BiTa7O19 (P-6c2), N on O's site, site 12l at 0.1 0.38 0.06 by r²SCAN with HSE06 band edges (remark: further charges may be stable) → FWHM at 300 K of the luminescence from electron capture by a centre of charge 0 0.66 eV
antimonselite (Sb₂Se₃), selenium vacancy (VSe), 4c site (0.21, 0.25, 0.31), most favorable growth conditions for this defect by r²SCAN+rVV10 with HSE06 band edges (remark: further charges may be stable) → formation energy at the VBM for charge state +2 -0.66 eV, formation energy at the VBM for charge state 0 1.15 eV
hexagonal BaGaGe (#194), neutral gallium vacancy (VGa), under gallium-rich conditions by DFT-r2SCAN (remark: Another defect let the crystal relax to a form that is 3 meV per atom lower, so the crystal may be unstable, though in a metal so small a gain may come from the sampling of k-points) → formation energy of the unrelaxed defect 1.30 eV
monoclinic HfO₄Zr (#7), complex formed by a hafnium vacancy and an oxygen vacancy (VHf–VO), ordered alloy structure by DFT-r2SCAN (remark: v_Hf–v_O(-6) may not be converged; v_Hf can rearrange into a lower defect) → binding energy of the complex (V_Hf[4-] + V_O[2-] -> (V_Hf–V_O)[6-], isolated defects minus complex) -0.36 eV
1T-HfS₂ (#164), interstitial lithium (Liᵢ), at the chemical potential limit most favorable to the defect by r²SCAN+rVV10 with HSE06 band edges → formation energy for EF in the middle of the band gap -0.83 eV
triclinic HfO₄Ti (#2), oxygen self-interstitial (Oᵢ) by DFT-HSE06 → (2+/+) level relative to the valence band maximum 0.97 eV, (2+/+) level's depth below the conduction band minimum 3.98 eV, (+/0) level relative to the valence band maximum 1.19 eV, (+/0) level's depth below the conduction band minimum 3.76 eV, (0/2-) level relative to the valence band maximum 2.34 eV, (0/2-) level's depth below the conduction band minimum 2.62 eV
anatase (O₂Ti), complex formed by a niobium atom occupying a titanium lattice site and a titanium vacancy (NbTi–VTi) by DFT-r2SCAN → metastable (-/2-) level relative to the valence band maximum 1.24 eV, metastable (2-/3-) level relative to the valence band maximum 0.37 eV
orthorhombic O₄Pb₃ (#55), (110) slab, outermost layer O, subsurface 2 Pb by DFT-r2SCAN → outward relaxation of surface O atoms relative to the slab center -0.07 Å
monoclinic CdMgO₂ (#8), iron atom occupying a magnesium lattice site (FeMg), at (0.26, 0, 0.76), Wyckoff 2a by r²SCAN with HSE06 band edges (remark: further charges may be stable; Its formation energy is below zero at every Fermi level, so either the crystal takes up this defect in bulk, or a competing phase that would limit it isn't listed) → no. of unpaired electrons for defect charge +2 4, no. of unpaired electrons for defect charge +1 5
bixbyite In₂O₃ (#206), complex formed by a silicon atom occupying an indium lattice site and a silicon atom occupying an indium lattice site (SiIn–SiIn) by DFT-HSE06 → magnetic moment (q = +3) 1 μB, magnetic moment (q = +2) 0 μB
tetragonal GeNiPd (#129), isolated V impurity by DFT-r2SCAN (remark: it replaces Pd; with a chemical potential of -0.78 eV for the replaced atom) → solution energy E_sol (elemental solute reference) 0.13 eV
tetragonal As₄Ga₂MgSn (#121), tin-on-gallium antisite defect (SnGa) by r²SCAN+rVV10 with HSE06 band edges → (+/0) level relative to the valence band maximum 1.16 eV, (+/0) level's depth below the conduction band minimum 0.01 eV
Mg2CdS3 (Fdd2), N on S's site, site 16b at 0.0 0.25 0.37 by DFT-HSE06 → (3+/2+) level relative to the valence band maximum 0.06 eV, (3+/2+) level's depth below the conduction band minimum 3.51 eV, (2+/+) level relative to the valence band maximum 0.56 eV, (2+/+) level's depth below the conduction band minimum 3.01 eV, (+/0) level relative to the valence band maximum 1.02 eV, (+/0) level's depth below the conduction band minimum 2.56 eV
monoclinic HfO₂ (#14), complex formed by a sulfur atom occupying an oxygen lattice site and a strontium atom occupying a hafnium lattice site (SO–SrHf) by DFT-HSE06 (remark: S_O–Sr_Hf(+4) may not be converged) → metastable (4+/3+) level relative to the valence band maximum 2.18 eV, metastable (4+/3+) level's depth below the conduction band minimum 3.50 eV
spinel N₄Sn₃ (#227), niobium atom occupying a tin lattice site (NbSn), at (0.12, 0.12, 0.12), Wyckoff 8a by DFT-HSE06 → (+/0) level relative to the valence band maximum 1.64 eV, (+/0) level's depth below the conduction band minimum 0.00 eV
monoclinic MgO₆ReSr₂ (#12), (201̄) slab, outermost layer a half layer of Mg, subsurface SrO₂ by DFT-r2SCAN → site-projected magnetic moment of the outermost Re atoms 0.37 μB